Within r²SCAN+rVV10, a freestanding HfO2 membrane with (101) faces and 6 cation layers, derived from the tetragonal P42/nmc polymorph (indexed on a 3.6 × 3.6 × 5.2 Å cell, with 2 H2O taken up on each face, doped with 2 Gd for Hf and 1 O vacancy per 45 Å² cell, dopants in the outermost cation layer at the face with the lower vacuum level before doping) (remark: not checked against measurements; includes the doped film's leaving its phase; sensitive to the arrangement of H) is found to have a change on doping in the vacuum-level step (face with the higher vacuum level before doping minus face with the lower vacuum level before doping) of 3.19 eV.
Within r²SCAN+rVV10, a freestanding (001)-oriented monoclinic Hf0.5Zr0.5O2 (P21/c) thin film with a thickness of 6 cation layers (Hf and Zr in alternate planes, 2×1 cell, bare, doped with 1 Ge for Hf per 53 Å² cell, dopants in the middle layers) (remark: not checked against measurements; its sign can depend on which middle layer the dopants took) is found to have a change on doping in the vacuum-level step (face with the higher vacuum level before doping minus face with the lower vacuum level before doping) of 0.18 eV.